Calculated properties

Experiment gives Na2SnO3 (phase not stated) a formation enthalpy of -276 kcal/mol (298 K). Na2SnO3 (Cmcm) (no spin) was studied in r²SCAN+rVV10, where its formation energy equals -1.8 eV per atom.

Within DFT (PBEsol), Ni4Cu5 (I4/mmm) is found to have a formation energy of 0.0 eV per atom.

K2HgO2 (potassium mercury oxide) (I4/mmm, #139) was studied in r2SCAN meta-GGA, where its formation energy equals -1.2 eV per atom.

Within r2SCAN meta-GGA, ZrTi5C6 (zirconium titanium carbide) (C2/m, #12) is found to have a formation energy of -0.9 eV per atom.